Ca on Hf's site next to a vacancy of O in monoclinic HfO2 in P21/c (on the O site with 3 Hf neighbours at a mean 2.08 Å, net spin 0 μB at charge +2 and 1 μB at charge +1, in a metastable form at charge +1) was studied in HISS (remark: one charge is never the lowest (negative U); such values missed their lab check), where its vertical emission energy if radiative (electron capture at charge +2) equals 0.81 eV and its vertical photoionization energy (electron release from charge +1) equals 3.34 eV.